DFT results

## clean copper (100) surface, ordered monolayer of the phosphonic acid C12H27O3P (R-PO(OH)2 → RPO3H* + ½ H2, R = dodecyl)
BEEF-vdW on rev-vdW-DF2 geometries results
remark: not checked against measurements; a small difference, which magnifies errors; at one density or more, a proton has passed between the heads, so the equation gives their average form
reaction energy per added molecule (on going from 4.51 to 5.26 per nm², negative if favourable): -1.1 eV

## α-quartz silicon(IV) oxide, substitutional phosphorus impurity at the silicon site, in its lowest form at each charge
DD-r²SCAN results
remark: not checked against measurements
lowest principal value of the elastic dipole (positive if it expands the crystal) (charge -1, Fermi level at the valence band top): -3.9 eV
middle principal value of the elastic dipole (positive if it expands the crystal) (charge -1, Fermi level at the valence band top): 2.2 eV
highest principal value of the elastic dipole (positive if it expands the crystal) (charge -1, Fermi level at the valence band top): 5.7 eV

## bare monoclinic HfO2(-111), C atom (in C4F5; bonded to 2 C and F) of reacted hexafluorobutadiene (split into C4F5 (on Hf and O) and F (on Hf)), coverage 0.76 per nm²
r²SCAN ΔSCF on r²SCAN+rVV10 geometries results
remark: not checked against measurements; other products may be lower; less sure, as electrons probably drifted into a level that the hole pulls down
core-level C 1s binding-energy shift (relative to C bonded to 2 C and F in gaseous C4F6): -0.87 eV
final-state (screening) part of the C 1s shift (relative to C bonded to 2 C and F in gaseous C4F6): -1.35 eV

## aqueous conversion of [ZrF3(OH)(H2O)4] (dodecahedral, singlet) to [ZrF3(OH)(H2O)2] (octahedral, singlet), balanced by liquid water
LC-ωPBE-D3(BJ)/SMD//B3LYP-D4 with no outer waters results
remark: not checked against measurements
standard Gibbs energy change at 25 °C: -41.7 kJ/mol

## monoclinic (P21/c) Hf0.5Zr0.5O2 with Ce on 6.25% of the cation sites, clamped to the polar phase's (111) plane at +3% biaxial strain, in its own lowest orientation, one quasi-random Hf15Zr15Ce2O64 cell
DFT (LDA) results
remark: not checked against measurements
calculated band gap (counting any defect levels): 2.30 eV

## gas-phase reaction Ti(OMe)4(thf) → Ti(OMe)4 + THF, thf: tetrahydrofuran
PBE0-D3(BJ) results
Ti-O distance to the leaving ligand in the reactant: 2.356 Å
total Wiberg-Mayer bond order to the leaving ligand: 0.17
relaxed force constant of the bond that breaks: 32 N/m
Bader charge on the leaving ligand in the reactant: 0.03 e
electronic dissociation energy to unrelaxed fragments: 73 kJ/mol

## Ni2Si (Pnma), (102) surface, outer planes as cut: Ni/Si/Si/Si at depths of 0.0/0.2/0.3/0.4 Å, axes: 5.0 × 3.7 × 7.0 Å
rev-vdW-DF2 results
remark: not checked against measurements
work function: 4.89 eV
experiment: Ni2Si (Pnma): work function 4.79 eV (polycrystal)

## Mo atom occupying an Ta site in amorphous Ir₄₅Ta₅₅, mean over sites
RPBE on r²SCAN geometries results
remark: not checked against measurements; a learned potential made the glass; only 2 sites gave a value; sites were chosen for an easy hop of the host's atom
binding energy to a neighbouring Ta vacancy (positive if they attract): -0.47 eV
barrier to hop into a neighbouring Ta vacancy: 0.86 eV